DFT results

Cu2CdO4 [I41/a] was studied in MACE-MPA-0 (machine-learned potential), where its incompressibility equals 117 GPa. La2AgPtGa4Al8 [I4/mmm] was studied in DFT (PBEsol), where its incompressibility equals 92 GPa. Within MACE-MPA-0 (machine-learned potential), AgInTeSe [Pc] (P1 order with 50% unlike pairs) is found to have an incompressibility of 37 GPa. Within r2SCAN meta-GGA, BeMg2Te2Se [Cm] is found to have an incompressibility of 45 GPa. Within PET-OMAD-S (machine-learned potential), C5 Hf3 In2 N1 Y1 [P1, no. 1] is found to have an incompressibility of 165 GPa. Co1 In1 V2 [Immm, no. 71] was studied in PET-OMat-S (machine-learned potential), where its incompressibility equals 150 GPa. Within r2SCAN meta-GGA, Mo1 Nb1 [C2/m, no. 12] is found to have an incompressibility of 221 GPa. Cd5 Hf1 Sc4 [P4/mmm, no. 123] was studied in r2SCAN meta-GGA, where its incompressibility equals 79 GPa. Within PET-OMAD-S (machine-learned potential), Pb2MgSSe2 [I4mm] is found to have an incompressibility of 50 GPa. Al1 In1 Mg1 O6 Si1 [R3, no. 146] was studied in MACE-MPA-0 (machine-learned potential), where its incompressibility equals 175 GPa. Within r2SCAN meta-GGA, Mn1 Pt3 [P6_3/mmc, no. 194] (on the lattice of MnFe3) is found to have an incompressibility of 426 GPa. C1 Ge1 Lu1 Ru2 [Cmcm, no. 63] was studied in PET-OMat-S (machine-learned potential), where its incompressibility equals 169 GPa.